hydroxylated (1̄11) face of monoclinic-phase HfO₂ bearing 2.3 terminal and 2.3 bridging OH groups per square nanometer, surface Hf atom (bonded to 6 O, and to N of the adsorbate; 1.8 Å below the adsorbate-free surface's top heavy atom) beside intact adsorbed tBuNH2, coverage 0.76 per nm² by r2SCAN on r2SCAN+rVV10 geometries -> atoms-in-molecules (AIM) charge on Hf in the ground state 2.65 e, final-state partial charge on Hf from Bader analysis, including the charge of the core hole 2.78 e
a-SiO₂ with 4.1 surface OH sites per nm², band of the O-C stretch of CH3 bonded to O (mixed with the Si-O stretch of O bonded to C and Si; the higher in wavenumber of 2 such; one mode per cell) at the reacting site after the step O-H* + SiPh(OMe)3 → O-SiPh(OMe)2* + MeOH, 1.5 nm² cell by DFT (PBEsol) (remark: such values missed their lab check in r2SCAN+rVV10; one small patch, and a learned potential made the glass; the product may have lower forms) -> ω_harm 1101 cm⁻¹